Computed values

1. Ni3Pt5Pd6Al2 (C2): HSE06 spin polarization near EF -29.96 %, maximum atom-resolved spin moment 1.409 μB
2. BiIn (No. 59), (010) surface, 16.9 Å thick layer: HISS+SOC (remark: doubtful: it includes the strain energy of another functional's geometry) E_surf 0.31 J/m^2